Computed values

r2SCAN+U run on SrY2Co2Si3O12 (space group I4_1/acd, no. 142) finished: density = 4.82 g/cm³, energy above competing phases = 11 meV/atom
r2SCANh run on SrLa3Cr2Ru2O12 (space group P1) finished: density = 6.92 g/cm³, energy above competing phases = 12 meV/atom